Relaxed structures from a DFT study of the aqueous cleavage of the Ti-O bond of Ti(OH)3-OTi(OH)3 (a cluster model of TiO2) by HF; 2 further explicit waters

They can include metastable forms and fragments. Learned potentials proposed many of the starting structures.

The reactants' complex (1 F, 11 H, 9 O and 2 Ti atoms, singlet), relaxed in B3LYP-D4 in a continuum of water:
23
pbc="F F F"
O 1.187 0.734 -1.945
Ti -0.5 0.143 -1.974
O -1.56 1.511 -1.298
O -1.038 -0.34 -3.643
O -0.674 -1.284 -0.862
Ti -0.248 -1.93 0.774
O -1.183 -0.927 2.025
O 1.509 -1.705 1.089
O -0.631 -3.7 0.915
F 1.115 2.418 1.717
O -1.116 1.696 1.373
O 2.584 0.668 0.345
H 1.783 0.722 -1.145
H -2.499 1.579 -1.536
H -0.585 -0.088 -4.464
H -2.029 -1.226 2.397
H 1.981 -0.861 0.852
H -1.383 -4.142 0.486
H 0.104 2.092 1.556
H -1.182 0.745 1.659
H -1.315 1.686 0.399
H 2.144 1.361 0.896
H 3.536 0.849 0.38

The products' complex (1 F, 11 H, 9 O and 2 Ti atoms, singlet), relaxed in B3LYP-D4 in a continuum of water:
23
pbc="F F F"
O -1.704 0.337 -1.297
Ti -0.161 1.046 -2.002
O 0.783 -0.407 -2.666
O -0.511 2.223 -3.334
O 0.793 1.846 -0.732
Ti 0.138 -2.371 0.609
O 0.405 -2.6 -1.152
O -1.305 -1.291 0.801
O 1.558 -1.528 1.333
F -0.133 -3.977 1.414
O -1.198 0.671 2.753
O 1.264 1.135 1.781
H -2.605 0.579 -1.565
H 1.677 -0.316 -3.035
H -0.296 3.17 -3.32
H 0.608 -1.832 -1.756
H -1.554 -0.698 0.039
H 1.565 -0.556 1.533
H -1.23 0.291 3.645
H 0.391 1.075 2.257
H -1.314 -0.095 2.142
H 0.981 1.618 0.224
H 1.846 1.683 2.328

An intermediate (1 F, 11 H, 9 O and 2 Ti atoms, singlet), relaxed in B3LYP-D4 in a continuum of water:
23
pbc="F F F"
O 1.41 0.594 2.109
Ti 1.228 -1.062 1.414
O -0.355 -1.803 2.026
O 2.675 -2.036 1.934
O 1.038 -0.95 -0.375
Ti 0.689 0.042 -1.867
O -1.377 -0.584 -1.52
O 0.431 -0.764 -3.49
O 0.102 1.78 -1.592
F 2.428 0.499 -2.229
O -2.179 0.012 0.929
O -0.469 2.231 1.054
H 0.767 1.294 1.815
H -0.47 -2.126 2.934
H 3.033 -2.804 1.46
H -1.728 -0.351 -0.605
H -0.307 -1.374 -3.651
H -0.678 2.104 -2.072
H -0.242 2.196 0.092
H -1.665 -0.661 1.429
H -1.697 0.853 1.089
H -0.603 3.166 1.271
H -2.03 -0.255 -2.157

An intermediate (1 F, 11 H, 9 O and 2 Ti atoms, singlet), relaxed in B3LYP-D4 in a continuum of water:
23
pbc="F F F"
O -0.729 -0.356 -1.997
Ti 0.711 0.571 -1.219
O 2.343 0.637 -2.095
O 0.256 1.985 -0.053
O 0.985 -0.596 0.073
Ti 0.219 -1.486 1.594
O -1.032 -1.995 2.859
O 1.626 -1.179 2.737
O -1.509 -1.709 0.173
F 0.719 -3.168 1.038
O 0.207 2.086 -2.888
O -0.598 0.512 1.967
H -1.212 -0.012 -2.764
H 3.087 0.121 -1.748
H -0.107 2.814 -0.401
H -1.387 -1.234 -0.692
H 2.49 -0.915 2.383
H -1.551 0.571 2.132
H 0.852 2.806 -2.985
H -2.379 -1.451 0.513
H -0.658 2.523 -2.834
H -1.954 -1.711 2.945
H -0.379 1.188 1.265

An intermediate (1 F, 11 H, 9 O and 2 Ti atoms, singlet), relaxed in B3LYP-D4 in a continuum of water:
23
pbc="F F F"
O 2.271 0.217 1.085
Ti 0.614 0.892 1.568
O 0.417 2.636 0.974
O 0.384 0.793 3.367
O -0.528 -0.094 0.661
Ti -0.809 -1.42 -0.662
O -2.522 -0.873 -1.07
O -1.106 -2.835 0.488
O -0.544 2.634 -1.573
F -0.607 -2.503 -2.156
O 0.09 0.084 -1.989
O 1.415 -1.85 -0.465
H 3.04 0.185 1.676
H 0.79 3.409 1.427
H -0.232 2.751 -0.641
H 1.575 -2.707 -0.041
H -1.14 -2.69 1.447
H -1.505 2.76 -1.535
H -3.059 -1.364 -1.713
H 0.001 -0.103 -2.936
H -0.24 0.221 3.842
H -0.18 1.04 -1.859
H 1.875 -1.182 0.103

The products' complex (1 F, 11 H, 9 O and 2 Ti atoms, singlet), relaxed in B3LYP-D4 in a continuum of water:
23
pbc="F F F"
O -0.917 -0.254 -2.551
Ti -0.861 1.598 -2.158
O 1.704 -2.111 1.567
O 0.835 1.899 -1.375
O -2.135 1.883 -0.783
Ti -0.225 -0.909 1.421
O -1.609 0.069 0.972
O 1.242 0.513 0.787
O 0.074 -0.345 3.145
F -1.007 -2.526 1.8
O 0.076 -1.597 -0.567
O -1.128 2.541 -3.5
H -1.015 -0.65 -3.429
H 2.507 -1.572 1.659
H 1.507 2.519 -1.692
H -1.901 0.802 0.332
H 1.737 -2.758 2.29
H 0.813 -0.693 3.671
H 0.966 -1.9 -0.801
H 1.115 1.051 -0.062
H -0.304 -1.11 -1.37
H -2.95 2.402 -0.837
H 1.476 1.149 1.482

The reactants' complex (1 F, 11 H, 9 O and 2 Ti atoms, singlet), relaxed in B3LYP-D4 in a continuum of water:
23
pbc="F F F"
O -2.714 0.898 -0.168
Ti -2.002 0.113 -1.596
O -3.035 -1.284 -2.185
O -1.813 1.287 -2.994
O -0.353 -0.512 -1.119
Ti 1.143 -0.564 -0.126
O 2.414 0.06 -1.282
O 0.731 1.473 0.494
O 1.588 -2.342 -0.092
F -1.353 1.262 1.928
O 2.614 -0.341 1.548
O -0.145 -0.971 1.615
H -2.227 1.075 0.704
H -3.722 -1.703 -1.642
H -1.798 2.251 -2.887
H 2.234 0.739 -1.952
H -0.071 1.55 1.099
H 1.024 -3.016 0.319
H 0.342 -1.227 2.413
H 3.122 0.486 1.587
H 3.271 -1.055 1.574
H -0.695 -0.17 1.867
H 1.446 1.99 0.897

An intermediate (1 F, 11 H, 9 O and 2 Ti atoms, singlet), relaxed in B3LYP-D4 in a continuum of water:
23
pbc="F F F"
O 2.302 -0.071 -0.876
Ti 1.633 -0.839 0.583
O 1.458 -2.656 0.439
O 2.614 -0.423 2.059
O -0.101 -0.164 0.758
Ti -2.013 -0.859 0.115
O -1.611 0.097 -1.453
O -2.686 0.052 1.57
O -1.37 -2.547 0.319
F -3.67 -1.353 -0.49
O -0.035 2.474 0.684
O 0.537 1.639 -1.892
H 1.743 0.596 -1.376
H 1.744 -3.17 -0.335
H 3.217 0.337 2.106
H -2.325 0.204 -2.103
H -2.133 0.204 2.353
H -0.419 -2.78 0.395
H -0.111 0.843 0.844
H 0.714 2.85 1.172
H 0.25 2.454 -0.257
H -0.286 1.079 -1.836
H 0.548 2.033 -2.777

An intermediate (1 F, 11 H, 9 O and 2 Ti atoms, singlet), relaxed in B3LYP-D4 in a continuum of water:
23
pbc="F F F"
O 0.307 3.541 -0.347
Ti 0.54 1.795 0.132
O 2.042 2.041 1.184
O 0.694 1.173 -1.648
O 0.784 -0.24 0.614
Ti -0.038 -2.048 0.324
O -0.126 -2.504 2.085
O 1.527 -2.892 -0.068
O -0.146 -1.288 -1.717
F -1.234 -3.281 -0.376
O -1.141 1.588 0.97
O -1.875 -0.886 0.576
H 2.464 2.915 1.206
H -1.705 0.093 0.731
H 0.538 1.799 -2.371
H -1.008 -1.364 -2.154
H -0.806 -2.223 2.717
H 0.144 -0.328 -1.802
H 1.98 -2.892 -0.925
H -1.773 2.32 0.901
H 1.6 -0.333 1.132
H -0.263 3.962 -1.008
H -2.507 -0.946 -0.156
